DFT results

An In_Al center in Hf3AlN (Cmcm, no. 63) (1/6 substitution) was studied in hybrid DFT (HSE06), where its ΔE_sub equals 0.6 eV.
Within PBEsol+U, an As_Sb center in EuMg2Sb2 (P-3m1, no. 164) (25% As-doped) is found to have an average DOS within approximately ±0.4 eV of the Fermi level of 0.028 states/eV per atom, a spin polarisation near the Fermi level of 63.35 %, a net spin magnetic moment per cell of 14 Bohr magnetons and a maximum local spin moment of 6.749 Bohr magnetons.
A Cd_Zn center in ZnGa2Se4 (P-42m, no. 111) (16.7% Cd-doped) was studied in hybrid DFT (HSE06), where its calculated maximum gap around the Fermi energy equals 2.118 eV and its calculated energy gap between occupied and unoccupied states equals 2.118 eV. In experiments on undoped ZnGa2Se4 (phase not stated), the band gap is 2.2 eV (298 K, approximate value).
A neutral V_Ag center (next to 3 Ag and 3 Te) in Ag8SeTe3 (P1, no. 1) (pure-element reservoirs, 24-atom supercell) was studied in DFT (r2SCAN), where its defect formation enthalpy ΔH_f equals 0.5 eV.
Within DFT (r2SCAN), a S_Te center in MgCd3Te4 (P-43m, no. 215) (1/16 substitution) is found to have a ΔE_sub of -0.5 eV.
Within DFT (r2SCAN), a Pt_Rh center (site 1 of 2) in Ti6Rh7Al16 (Fm-3m, no. 225) (1/7 substitution) is found to have a lattice parameter a of 12.07 Å, an average nearest-neighbor distance at the 8-coordinate dopant site of 2.537 Å and a volume change per atom of 0.629 %.
A Ga_Zn center (10-fold site) in LuZn12 (C2/m, no. 12) (1/24 substitution) was studied in DFT-PBEsol, where its ΔE_sub equals 0.2 eV.
In2Al4Te5Se (Cm) was studied in rev-vdW-DF2, where its hole effective mass (harmonic mean over directions) equals 0.515 m0.
Within r2SCAN+rVV10, MgScIrNi(110) surface (F-43m, no. 216) (slab thickness = 11.0 Å) is found to have a surface energy γ of 1.9 J/m2.
YAgSe2(100) surface (P-42_1m, no. 113) (slab thickness = 9.9 Å) was studied in TASK, where its calculated bandgap equals 2.5 eV.
A Pb_La center in La2NiO4 (Cmce, no. 64) (25% Pb-doped) was studied in optB86b-vdW, where its average DOS within approximately ±0.4 eV of the Fermi level equals 0.221 states/eV per atom, its spin polarisation near the Fermi level equals -3.88 %, its net spin magnetic moment per cell equals 1.824 Bohr magnetons and its maximum local spin moment equals 0.754 Bohr magnetons.
A sheet of SnSb3Te6 was studied in hybrid DFT (HSE06), where its WF equals 5.0 eV.